First-principles data

Formula, System, Functional, Remark, Ground-state Si partial charge from intrinsic atomic orbitals [e]
Al0.25Ga0.75N capped with Si3N4 on its polar surfaces, Si atom (bonded to 3 N at 1.71 to 1.77 Å and 1 Se at 2.29 Å; bonded to the added Se; 2.1 Å into the amorphous Si3N4 from the interface at the metal face (0001) of Al0.25Ga0.75N) at an N dangling bond (backed by two Si and one Al) with Se in place of the N (charge +1; spin moment 1 μB; 1.4 Å into the amorphous Si3N4 from the interface at the metal face (0001) of Al0.25Ga0.75N) in a stack, hybrid DFT (HSE06), one small model of the interface; its carriers may lie in a trap of the stack's own, 1.31
SiO2/4H-SiC(11-20) interface, Si atom (bonded to 3 C at 1.89 to 1.94 Å and 1 Si at 2.43 Å; 1.5 Å from the defect's centre; 0.7 Å into the 4H-SiC from the interface) at an O vacancy (charge 0; 0.6 Å into the amorphous SiO2 from the interface) in a stack, hybrid DFT (HSE06), one small model of the interface, 0.74